Calculated properties

formula	symmetry	case	functional	result
orthorhombic Co2PtNi3 intermetallic	Amm2, #38	(010)-oriented surface, thickness t = 3.9 Å	HSE06	calculated VBM–CBM gap 0.0 eV
orthorhombic CoAsO4(110)	Imma, #74	thickness t = 6.0 Å	PBEsol	electron affinity (EA) 5.4 eV
rhombohedral cesium scandium sulfide (CsScS2)	R-3m, #166	neutral scandium self-interstitial (Sc_i), 28 atoms/cell	r2SCAN	largest displacement magnitude among host-lattice atoms 0.390 Å
tetragonal HfZr4Ag intermetallic	P4/mmm, #123	(110)-oriented surface, thickness t = 6.6 Å	r²SCAN+rVV10	electronic density of states near the Fermi level (within about 0.2 eV) 1.444 states/eV per atom